Calculated properties

Crystal	System	Functional	Remark	Anharmonic wavenumber (Morse estimate) [cm-1]
(0001) face of beta-Si3N4 carrying 6.0 NH2 sites and 6.0 NH sites per nm²	band of the N-H stretch of weakly hydrogen-bonded NH bonded to two Si (one mode per cell) at the reacting site after the step N-H* + Si(nPr)Cl3 → N-Si(nPr)Cl2* + HCl, 1.5 nm² per periodic cell	r²SCAN+rVV10	such values missed their lab check in r2SCAN+rVV10; the product may have lower forms; rough for a hydrogen-bonded group	3298
α-cristobalite SiO2(101) with 4.9 single silanols per nm²	band of the O-H stretch of weakly hydrogen-bonded OH bonded to Si (the higher in wavenumber of 2 such; one mode per cell) at the reacting site before the step O-MoCl4* + H2O → O-MoCl3(OH)* + HCl (earlier: MoCl5 binds at O-H and loses Cl as HCl), 1.6 nm² cell	r²SCAN+rVV10	such values missed their lab check in r2SCAN+rVV10; rough for a hydrogen-bonded group	3497
hydroxylated α-Al2O3(0001) slab bearing 15.3 bridging OH per square nanometer of surface	band of the O-H stretch of hydrogen-bonded OH bonded to two Al (the lower in wavenumber of 2 such; one mode per cell) at the reacting site after the step O-H* + Hf(MeCp)2Me(OMe) → O-Hf(MeCp)2(OMe)* + CH4, 1.4 nm² per periodic cell	r²SCAN+rVV10	such values missed their lab check in r2SCAN+rVV10; the product may have lower forms; rough for a hydrogen-bonded group	3232